Computed values

La4Co4Ga [#12] by r²SCAN -> average QTAIM charge of La 1.06 e, average QTAIM charge of Co -0.90 e, average QTAIM charge of Ga -0.64 e
V2O3(OH)2 [#12] by r2SCAN+U+rVV10 -> H NQCC (absolute value) 0.189 MHz, highest H NQR frequency 0.145 MHz
TlLuS2 [#194] by r2SCAN+rVV10 shifted to the HSE06 gap -> computed onset energy in excess of the band gap E_g 1.47 eV, direct-transition absorption onset at α = 10 × 10⁴ cm⁻¹ 3.66 eV, α_direct at λ = 589 nm 0.00 per μm, ideal PCE at 0.5 μm absorber thickness (direct transitions only) 1.4 %
Sc6GeTe5 [#12] by r²SCAN -> 44 component of the elastic stiffness tensor in Voigt notation 47.9 GPa, 55 component of the elastic stiffness tensor in Voigt notation 47.5 GPa, 66 component of the elastic stiffness tensor in Voigt notation 37.3 GPa, 15 component of the elastic stiffness tensor in Voigt notation -12.4 GPa, 25 component of the elastic stiffness tensor in Voigt notation 11.8 GPa, 35 component of the elastic stiffness tensor in Voigt notation 0.9 GPa
caesium tetrachloromercurate [#62] by r2SCAN+rVV10 -> average QTAIM charge of Cs 0.88 e, average QTAIM charge of Hg 0.83 e, average QTAIM charge of Cl -0.65 e
K2PuBr6 [#12] by r2SCAN+U -> V_zz(K) -0.61 ×10²¹ V/m², K quadrupolar asymmetry parameter η_Q 0.40, K NQCC (absolute value) 0.895 MHz, highest K NQR frequency 0.459 MHz
BaAg2In2 [#62] by r²SCAN -> nearest-neighbour bond length d(Ag–In) 2.78 Å, nearest-neighbour bond length d(Ba–Ag) 3.31 Å
W2AlSi3 [#99] by r²SCAN -> nearest-neighbour bond length d(W–Si) 2.58 Å, nearest-neighbour bond length d(Al–Si) 2.65 Å
La3Ir2Cu2Ge4 [#71] by r²SCAN -> CIE L* 73, a* value 0.00, b* (CIELAB color) 4, chroma C* 4
Zn [C2/m] by r²SCAN -> real permittivity ε′ at 633 nm -13, ε_2 at 633 nm 57
K2LiVF6 [#225] by r2SCAN+U -> V quadrupolar asymmetry parameter η_Q 0.00, V NQCC (absolute value) 10.7 MHz, highest V NQR frequency 2.29 MHz, V_zz(F) 6.17 ×10²¹ V/m², F quadrupolar asymmetry parameter η_Q 0.33
Ti4PdC2 [#63] by r²SCAN -> average QTAIM charge of Ti 1.48 e, average QTAIM charge of Pd -1.85 e, average QTAIM charge of C -2.04 e
YMg5Cu2 [Immm] by r²SCAN -> width of the photon-energy range with hyperbolic dispersion 0.00 eV, mean ε2 over 800–2500 nm (interband only, no Drude term) 34
Mn6O7F5 [#1] by r2SCAN+U -> electron effective mass for density of states calculations 3.3 m₀, effective DOS N_c (T = 300 K) 1.5e+20 cm⁻³, ΔE to next CB (same spin) 0.50 eV, separation between the spin-up and spin-down conduction band minima 1.13 eV, hole effective mass 5.3 m₀, effective hole mass for density of states calculations 5.5 m₀
MgGa3Sn [#59] by r²SCAN -> n(Sn 5p) per atom summed over filled states 2.3, mean energy of the filled tin 5p states measured from the Fermi level -3.14 eV
Ti12Al3Sn [#47] by r²SCAN -> average volume per atom 17.4 Å3/atom